Computed values

* Co2GaAl, (110) film, about 8 Å thick, with In for the outermost Al: HSEsol work function φ 4.71 eV
* Hf₆GaBi₂ in P-62m, No. 189, (10-10) face, 6.6 Å film: HSE12s work function φ 3.91 eV
* AsP, neutral As vacancy in a sheet, 32-atom cell: HSE06 (remark: doubtful: a missing or small moment may come from starting with too little spin, or none) work function φ 5.60 eV
* Pt₃Al₂ in P6₃/mmc, No. 194, (0001) face, 13.0 Å film: HSE06 work function φ 4.85 eV